DFT results

amorphous 1:1:4 indium-gallium-zinc oxide, Ga atom (bonded to 4 O; 3.76 Å from the defect) at an O vacancy holding one H (charge -1; as H on metal; the missing O was bonded to 1 Ga and 2 Zn; nearest metals Zn at 1.4 Å, Ga at 1.8 Å, Zn at 2.0 Å, Zn at 3.4 Å and In at 3.6 Å) / r²SCAN (remark: not checked against measurements; a learned potential made the glass; it may ionize in a larger cell; metals trap two of the electrons, and in HSE06 such forms are almost never as stable as charge +1; without the cell's charged background, about 0.2 eV higher per unit of positive charge; with the core hole its sign may differ) / initial-state Ga 1s binding energy relative to the average for gallium in the defect-free film -0.39 eV / Ga 1s binding energy shift without final-state effects, relative to the same atom in the absence of the defect -0.05 eV
amorphous Ga-Zn oxide (Ga:Zn = 1:1), Ga atom (bonded to 4 O; 3.75 Å from the defect) at an O vacancy with one H 2.2 Å away (charge -1; as H on metal; the missing O was bonded to 1 Ga and 3 Zn; the metals nearest to the vacant site are Ga at 1.5 Å, Zn at 1.7 Å, Zn at 1.8 Å, Zn at 2.0 Å and Ga at 3.3 Å) / r²SCAN (remark: not checked against measurements; a learned potential made the glass; metals trap two of the electrons; without the cell's charged background, about 0.2 eV higher per unit of positive charge; with the core hole its sign may differ) / initial-state Ga 1s binding energy relative to the average for gallium in the defect-free film 0.12 eV / Ga 1s binding energy shift without final-state effects, relative to the same atom in the absence of the defect -0.12 eV